Simulation summary

crystal, system, theory, remark, result
β-Si3N4(0001) with 6.0 OH/nm² and 6.0 NH/nm², "reaction O-H* + HfCp(NMe2)3 → O-Hf(C5H5)(NMe2)2* + HNMe2 (HfCp(NMe2)3 = (cyclopentadienyl)tris(dimethylamido)hafnium), surface cell area 1.50 nm², p = 10 Pa", transition-state theory on r²SCAN+rVV10, this method missed its lab check on sticking probabilities; an upper limit; no saddle was found; the slab has a lower form, "base-10 logarithm of the per-site net rate in s⁻¹ at 150 °C, assuming no competing reactions 4.1; base-10 logarithm of the per-site net rate in s⁻¹ at 250 °C, assuming no competing reactions 4.1; base-10 logarithm of the per-site net rate in s⁻¹ at 350 °C, assuming no competing reactions 4.0; base-10 logarithm of the per-site net rate in s⁻¹ at 450 °C, assuming no competing reactions 4.0"
a-Al2O3 (7.2 OH/nm²), "reaction O-[C3H9Si]* + MoO2Cl2 → O-MoO2Cl* + [C3H9Si]Cl at a full inhibitor layer of (diethylamino)trimethylsilane (bound by SiMe3(NEt2) + H* → SiC3H9* + C4H11N; 2.7 per nm²), less one molecule per cell,, surface cell area 1.11 nm², p = 10 Pa", transition-state theory on r²SCAN+rVV10, not checked against measurements; one patch of a glass that a learned potential made; the slab has a lower form; with estimated vibrations, "base-10 logarithm of the per-site net rate in s⁻¹ at 250 °C, assuming no competing reactions -4.1; base-10 logarithm of the per-site net rate in s⁻¹ at 400 °C, assuming no competing reactions -3.6; base-10 logarithm of the per-site net rate in s⁻¹ at 550 °C, assuming no competing reactions -3.2"
a-SiO2 (4.1 OH/nm²), "reaction Ru(C6H6)(chd) → Ru(C6H6)* + chd (Ru(C6H6)(chd) = (benzene)(1,3-cyclohexadiene)ruthenium) at a full inhibitor layer of acetic acid (bound by AcOH + OH* → C2H3O2* + H2O; 3.4 per nm²), surface cell area 1.45 nm², p = 10 Pa", transition-state theory on rev-vdW-DF2//r²SCAN+rVV10, "not checked against measurements; from a constrained structure, not a true saddle; one patch of a glass that a learned potential made; the constraint may raise the top; the products lie above the transition state; the separated products may be too high; the slab has a lower form; with estimated vibrations", "base-10 logarithm of the per-site net rate in s⁻¹ at 150 °C, assuming no competing reactions -29.9; base-10 logarithm of the per-site net rate in s⁻¹ at 250 °C, assuming no competing reactions -24.5; base-10 logarithm of the per-site net rate in s⁻¹ at 350 °C, assuming no competing reactions -20.7"
bare TiN(100), "reaction RuCp2 → C10H9Ru* + H* (by C-H scission, on the surface's metal atoms; RuCp2 = bis(cyclopentadienyl)ruthenium) at a full inhibitor layer of aniline (bound by aniline → C6H6N* + ½ H2; 4.5 per nm²), 1.78 nm² cell, gas at 10 Pa", transition-state theory on optB88-vdW//r²SCAN+rVV10, "not checked against measurements; from a constrained structure, not a true saddle; its electronic state is in doubt; the final products' energy is unknown; with estimated vibrations", "base-10 logarithm of the per-site net rate in s⁻¹ at 150 °C, assuming no competing reactions -36.3; base-10 logarithm of the per-site net rate in s⁻¹ at 250 °C, assuming no competing reactions -29.3; base-10 logarithm of the per-site net rate in s⁻¹ at 350 °C, assuming no competing reactions -24.5"
bare (110) face of tungsten, "reaction Hf(MeCp)2Me(OMe) → C14H19HfO* + H* (by C-H scission; Hf(MeCp)2Me(OMe) = methoxo(methyl)bis(methylcyclopentadienyl)hafnium) at a full inhibitor layer of butanal (bound by butanal → C4H7O* + ½ H2; 4.0 per nm²), surface cell area 1.48 nm², p = 10 Pa", transition-state theory on r²SCAN+rVV10, "not checked against measurements; a product has no bond to the surface, and might desorb; assumes that the H is carried off; with estimated vibrations", "base-10 logarithm of the per-site net rate in s⁻¹ at 150 °C, assuming no competing reactions -16.3; base-10 logarithm of the per-site net rate in s⁻¹ at 250 °C, assuming no competing reactions -14.0; base-10 logarithm of the per-site net rate in s⁻¹ at 350 °C, assuming no competing reactions -12.4"
bare (0001) face of ruthenium, "reaction Ru(EtCp)2 → C14H17Ru* + H* (by C-H scission; Ru(EtCp)2 = bis(ethylcyclopentadienyl)ruthenium) at a full inhibitor layer of pivalic acid (bound by tBuCOOH → C5H9O2* + ½ H2; 3.8 per nm²), less one molecule per cell,, surface cell area 1.57 nm², p = 10 Pa", transition-state theory on r²SCAN+rVV10, "not checked against measurements; a higher saddle may lie on the way; an unconfirmed saddle; assumes that the H is carried off; the inhibitors move aside, over an unknown barrier; with estimated vibrations", "base-10 logarithm of the per-site net rate in s⁻¹ at 150 °C, assuming no competing reactions -0.7; base-10 logarithm of the per-site net rate in s⁻¹ at 250 °C, assuming no competing reactions -0.9; base-10 logarithm of the per-site net rate in s⁻¹ at 350 °C, assuming no competing reactions -1.0"
amorphous HfO2 with 6.7 OH per nm², "reaction O-H* + HfCp2Me2 → O-Hf(C5H5)2Me* + CH4 (HfCp2Me2 = bis(cyclopentadienyl)dimethylhafnium) at a full inhibitor layer of butanethiol (bound by BuSH + OH* → C4H9S* + H2O; 3.3 per nm²), 1.19 nm² cell, gas at 10 Pa", transition-state theory on ωB97M-V//r²SCAN+rVV10, "not checked against measurements; a spectator ligand has slipped on or left its metal; a surface atom is drawn up, over an unknown barrier; an unconfirmed saddle; one patch of a glass that a learned potential made; the separated products may be too high; with estimated vibrations", "base-10 logarithm of the per-site net rate in s⁻¹ at 150 °C, assuming no competing reactions -24.9; base-10 logarithm of the per-site net rate in s⁻¹ at 250 °C, assuming no competing reactions -20.7; base-10 logarithm of the per-site net rate in s⁻¹ at 350 °C, assuming no competing reactions -17.8"